| Compound | Space group | Functional | Result |
|---|---|---|---|
| orthorhombic In₃AlSbAs₃ | Amm2 | LDA | shear modulus (Hill average) 27.75 GPa; Young's modulus (Hill average) 71.94 GPa; Poisson's ratio (Hill average) 0.296; Vickers hardness (empirical estimate) 4.191 GPa; longitudinal speed of sound in a polycrystal 4.207 km/s; transverse speed of sound in a polycrystal 2.264 km/s |
| tetragonal Hf₃TaPd₂ | P4mm | PET-OMat-S (machine-learned potential) | lowest optical phonon at the zone centre (negative if imaginary) 54.03 cm⁻¹ |